Task: estimate the r²SCAN+rVV10 result for one NH3 molecule in SiO2 in the amorphous state (at one cell's limiting aperture, a ring window of 12 Si and 12 O atoms, centered 2.2 Å from the closest atom of the undeformed glass, nearest contact H–O 2.10 Å) (remark: a learned potential made the glass; a lower path may be missing).
Answer: length of the hop over the barrier 3.8 Å, largest net move of an atom of the glass in the hop over the barrier 0.3 Å, barrier of that single hop from its shallower side (at coarser settings) 0.60 eV and barrier of that single hop from its deeper side (at coarser settings) 1.01 eV